First-principles data

[r²SCAN, harmonic] L12 Ni3Ti in Pm-3m: min. optical phonon freq. at Γ (DFT-r2SCAN, neg. if imag.) = 205 cm-1, r2SCAN frequency of the highest-lying Γ phonon before the LO-TO correction = 279 cm-1, DFT (r2SCAN) frequency of the lowest-lying period-doubling lattice mode (imaginary taken as negative) = 136 cm-1, r2SCAN most negative phonon frequency (0 if no imaginary modes) = 0 cm-1, highest phonon frequency calculated with r2SCAN = 293 cm-1, average phonon frequency (r2SCAN) = 212 cm-1